Computed values

RPBE//r2SCAN+rVV10 gives the ligand transfer F* + HI → I* + HF, which hands I to a top Li atom (originally bonded to 5 F) on LiF(100) (1.18 nm² cell) (remark: not checked against measurements) a pre-reaction adsorption energy, negative for a bound state of 0.06 eV.

HSE06 predicts that the O(P)–Sn(In) complex in zinc-blende indium phosphide in F-43m (in its lowest form at each charge) has a change in defect formation energy at -1.5% volumetric strain under hydrostatic deformation, charge state 0 of -106 meV, a change in defect formation energy at +1.5% volumetric strain under hydrostatic deformation, charge state 0 of 98 meV, an E_f(ε) − E_f(0) for charge state q = 0, biaxial strain ε = -2% in the (001) plane, most favorable orientation of -168 meV, an E_f(ε) − E_f(0) for charge state q = 0, biaxial strain ε = +2% in the (001) plane, most favorable orientation of 100 meV, a change in defect formation energy at -1% strain under uniaxial stress along [110] for charge state 0, most favorable orientation of -78 meV and a change in defect formation energy at +1% strain under uniaxial stress along [110] for charge state 0, most favorable orientation of -19 meV.